{"formula": "bismuth antimonide BiSb3", "sg": "Fm-3m", "xc": "PBE+D3", "remark": "doubtful: it includes the strain energy of another functional's geometry", "mixing enthalpy (reference states: Sb and Bi, both in space group Im-3m) [meV atom⁻¹]": 4.721}